atomic Cl adsorbed on α-cristobalite SiO2(101) with 4.9 OCH3 per nm², coverage 0.61 per nm² / r2SCAN+rVV10 (remark: at best metastable, as a reacted form is lower in r2SCAN+rVV10) / shortest bond from adsorbate Cl to surface H: 1.56 Å / shortest hydrogen bond (Cl-H···O, from the adsorbate's H to the acceptor): 2.17 Å